YAgOSe (space group P4/nmm) / rMS-RPBEl / CBM effective mass: 0.23 m_0
ZnGeN2 (zinc germanium nitride) (space group R-3m) / mBEEF / CBM effective mass: 0.35 m_0
Sn3HfO8 (space group Immm), on the lattice of Sn3GeO8 / DFT (PBEsol) / calculated band gap: 2.4 eV
KTlTeSe4 (space group Cm), +2.4% biaxial strain in the (001) plane, other dimensions held / DFT (PBEsol) (remark: doubtful) / ⟨ε_∞⟩: 13.48 / n_avg (long-wavelength limit, mean over directions): 3.672
Ti4ZnInO2 (space group P-6m2) / MACE-MPA-0 (machine-learned potential) / bulk modulus B: 142 GPa
CdMgSn (space group P4/nmm) / hybrid DFT (HSE06) (remark: doubtful: it includes the strain energy of another functional's geometry) / enthalpy of formation: -0.1 eV per atom
W2CuAl5 (space group P4/mmm) / DFT (r2SCAN) / crystallographic density D_x: 8.120 g/cm^3 / average distance from each atom to its closest neighbor: 2.659 Å / unit-cell parameter a: 3.761 Å / unit-cell parameter c: 8.186 Å / W-site bond length averaged over the 12 nearest neighbours: 2.740 Å
ordered RbKAgAs0.5P0.5 (space group Pm) / r2SCAN+rVV10 / mixing energy relative to RbKAgP and RbKAgAs in the P21/m structure: 0.600 meV atom⁻¹
LiScAuIn (space group F-43m) / DFT (LDA) / CBM effective mass: 0.77 m_0
Ba2HFCl2 (space group P-4m2) / DFT (r2SCAN) / calculated band gap: 4.4 eV
RbPbI3 (space group I4/mcm) / DFT (r2SCAN) / calculated direct gap E_g,dir: 1.866 eV
CsO3Cl (space group R3m) / hybrid DFT (HSE06) / crystallographic density D_x: 3.480 g/cm^3 / average distance from each atom to its closest neighbor: 1.833 Å / unit-cell parameter a: 6.447 Å / unit-cell parameter c: 8.604 Å / Cl-site bond length averaged over the 3 nearest neighbours: 1.474 Å [expt.: density = 3.568 g/cm³, a = 6.424, c = 8.254 Å]
Hf4CN3 (space group Amm2) / DFT (r2SCAN) / enthalpy of formation: -1.2 eV per atom
ordered Zr0.75Hf0.25Zn (space group P4/mmm) / DFT (PBEsol) (remark: doubtful) / phonon-induced electrical resistivity parallel to the basal plane at 300 K: 29.99 μΩ·cm / c-axis resistivity due to electron-phonon scattering at 300 K: 38.35 μΩ·cm / λ_ep: 0.089 / electron mean free path at 300 K: 17.67 nm
ordered Cs1.5Na1.5P (space group R-3m) / PET-OMat-S (machine-learned potential) / elastic stiffness c44: 4.25 GPa / Poisson's ratio (Hill): 0.379 / isotropic aggregate V_P: 2.339 km/s / transverse sound velocity v_t of the polycrystalline aggregate: 1.032 km/s / elastic Debye temperature θ_D: 101.8 K
Ga2Al3N5 (space group Imm2) / r2SCAN+rVV10 / hole conductivity effective mass (directional harmonic mean): 0.797 m_0